With r²SCAN, we obtain for an O atom (bonded to 3 Ga; 3.43 Å from the defect) at an O vacancy (charge +2; the missing O was bonded to 3 Ga; nearest metals Ga at 2.4 Å, Ga at 2.8 Å, Ga at 2.9 Å, Ga at 3.2 Å and Ga at 3.3 Å) in amorphous multicomponent oxide with In, Ga and Zn cations in a mole ratio of 1:4:1 (remark: such values missed their lab check; a learned potential made the glass; includes a lasting rearrangement of the glass) a ¹⁷O quadrupolar coupling constant C_Q of 5.83 MHz and a η (EFG) of 0.32.

With HSE06 on r²SCAN geometries, we obtain for an O atom (bonded to 3 In and 1 Ga; to 2 In and 1 Ga without the defect; 3.14 Å from the defect) at an O vacancy holding one H (charge +1; as H on metal; the missing O was bonded to 2 In, 1 Ga and 1 Zn; nearest metals Zn at 2.0 Å, In at 2.2 Å, In at 2.3 Å, Ga at 2.5 Å and In at 3.3 Å) in amorphous multicomponent oxide with In, Ga and Zn cations in a mole ratio of 1:2:1 (remark: such values missed their lab check; a learned potential made the glass; the sign means little, as η is near 1) a ¹⁷O quadrupolar coupling constant C_Q of -2.51 MHz.

With LAK on r²SCAN geometries, we obtain for an O atom (bonded to 3 In and 1 Ga at 1.92 to 2.38 Å) in In-Ga-O in the amorphous phase (In:Ga at. ratio 1:2) (defect-free, melt-quenched sample 3) (remark: such values missed their lab check; a learned potential made the glass) a ¹⁷O quadrupolar coupling constant C_Q of -1.20 MHz.

Calculations on an O atom (bonded to 1 In and 2 Ga; 3.26 Å from the defect) at an O vacancy (charge +2; the missing O was bonded to 2 In, 1 Ga and 1 Zn; nearest metals In at 2.0 Å, Zn at 2.0 Å, In at 2.4 Å, Ga at 2.6 Å and Ga at 3.6 Å) in amorphous multicomponent oxide with In, Ga and Zn cations in a mole ratio of 2:3:1 with LAK on r²SCAN geometries (remark: such values missed their lab check; a learned potential made the glass; the sign means little, as η is near 1) yield a ¹⁷O quadrupolar coupling constant C_Q of -2.63 MHz.

Calculations on an O atom (neighbours Ga at 1.78 Å (which has 5 O), Ga at 1.78 Å (4 O); 3.88 Å from the defect) at an O vacancy (charge 0; the missing O was bonded to 2 In and 2 Ga; nearest metals Ga at 1.0 Å, Ga at 2.2 Å, In at 2.2 Å, In at 2.8 Å and Ga at 3.2 Å) in In-Ga-O in the amorphous phase (In:Ga at. ratio 1:5) with LAK on r²SCAN geometries (remark: such values missed their lab check; a learned potential made the glass) yield a ¹⁷O quadrupolar coupling constant C_Q of -5.20 MHz and a η (EFG) of 0.72.

With HSE06 on r²SCAN geometries, we obtain for an O atom (bonded to 3 In and 1 Zn; 3.83 Å from the defect) at an O vacancy holding one H (charge -1; as H on metal; the missing O was bonded to 3 In and 1 Zn; nearest metals In at 1.9 Å, In at 2.1 Å, In at 2.6 Å, Zn at 2.7 Å and In at 2.9 Å) in In-Zn-O in the amorphous phase (In:Zn at. ratio 2:1) (remark: such values missed their lab check; a learned potential made the glass; it may ionize in a larger cell; metals trap two of the electrons, and in HSE06 such forms are almost never as stable as charge +1) a ¹⁷O quadrupolar coupling constant C_Q of 2.46 MHz.

With r²SCAN, we obtain for an O atom (bonded to 3 Ga; 2.86 Å from the defect) at an O vacancy with one H 3.0 Å away (charge -1; as H on metal; the missing O was bonded to 3 Ga; the metals nearest to the vacant site are Ga at 1.5 Å, Ga at 1.8 Å, Ga at 2.3 Å, Ga at 3.2 Å and Ga at 3.5 Å) in amorphous Ga2O3 (remark: such values missed their lab check; a learned potential made the glass; metals trap two of the electrons) a ¹⁷O quadrupolar coupling constant C_Q of 5.06 MHz and a η (EFG) of 0.37.

With HSE06 on r²SCAN geometries, we obtain for an O atom (bonded to 3 Ga; 3.51 Å from the defect) at an O vacancy (charge +2; the missing O was bonded to 1 In, 2 Ga and 1 Zn; nearest metals In at 2.0 Å, Ga at 2.3 Å, Zn at 2.4 Å, Ga at 2.4 Å and In at 2.7 Å) in amorphous multicomponent oxide with In, Ga and Zn cations in a mole ratio of 1:3:2 (remark: such values missed their lab check; a learned potential made the glass; includes a lasting rearrangement of the glass) a ¹⁷O quadrupolar coupling constant C_Q of 5.26 MHz.